Calculated properties

crystal, symmetry, case, method, remark, formation energy [eV]
Zr2Pd3Te10, P-1, "neutral Zr vacancy, 30-atom supercell, elemental reference states", HSE06, doubtful: it includes the strain energy of another functional's geometry, 4.15
Ti8N4O, P-4m2, "neutral N vacancy (site 1 of 3), 26-atom supercell, elemental reference states", r2SCAN, -, 3.82
La3YO6, P-6m2, "neutral La vacancy (site 2 of 3), 30-atom supercell, elemental reference states", PBEsol, -, 9.73
Sc4AuGa3, Pmm2, "neutral Sc vacancy (next to 1 Au and 6 Ga), 32-atom cell, from the pure elements", HSE06, doubtful: it includes the strain energy of another functional's geometry, 2.74
CaAuCuGe2, I-4m2, "neutral Au vacancy, 25-atom cell, from the pure elements", r2SCAN, -, 0.89
La3AgN, Cmcm, "neutral N interstitial, 30-atom cell, from the pure elements", PET-OMAD-S (machine-learned potential), doubtful, -1.79
RhNiAl2, P4/mmm, "neutral Rh on the Al site (site 1 of 2), 24-atom supercell, elemental reference states", PBEsol, -, 1.75
MgLa2Y, P4mm, "neutral La-on-Mg antisite, 32-atom cell, from the pure elements", r²SCAN+SOC, doubtful: it includes the strain energy of another functional's geometry, 0.64
La2Pd3ZnGe4, P-4m2, "neutral Zn self-interstitial, 30-atom supercell, elemental reference states", r2SCAN, -, 1.92
In6AlSb7, P1, "neutral Sb vacancy (site 1 of 7), 28-atom supercell, elemental reference states", PET-OMat-S (machine-learned potential), -, 2.21
V4PS8, F-43m, "neutral vanadium on the S site (4-fold site), 26-atom supercell, elemental reference states", PBEsol, -, 2.03
Sr2Pd6BSi, C2/m, "neutral O interstitial defect, 30-atom supercell, elemental reference states", HSE06, doubtful: it includes the strain energy of another functional's geometry, -1.94
Sc2In2S, R-3m, "neutral O interstitial, 35-atom cell, from the pure elements", r2SCAN, -, -3.99
La5Pb3Sb, P63/mcm, "neutral Pb vacancy, 36-atom supercell, elemental reference states", LDA, doubtful: it includes the strain energy of another functional's geometry, 2.65
BaAgZn2, R-3m, "neutral B interstitial defect, 32-atom supercell, elemental reference states", r2SCAN, -, 1.74
SnGe6, R-3m, "neutral H interstitial defect, 42-atom supercell, Ge-rich conditions", LDA, doubtful: it includes the strain energy of another functional's geometry, 0.80